| Formula | Symmetry | System | Functional | Density of states within about 0.4 eV of the Fermi level [states/eV per atom] |
|---|---|---|---|---|
| L12 Ni3Ge | - | point defect Nb_{Ni}, substitution level 1/24 | rev-vdW-DF2 | 0.677 |
| WPt14Pd | P4/mmm | - | HSE | 0.884 |
| Nb3Mo3PtAl | R3 | neutral Pt vacancy, 32-atom cell | r²SCAN+SOC | 0.932 |
| V2Nb3TaC3 | P3m1 | point defect Nb_{Ta}^0, 36-atom supercell | HISS | 0.292 |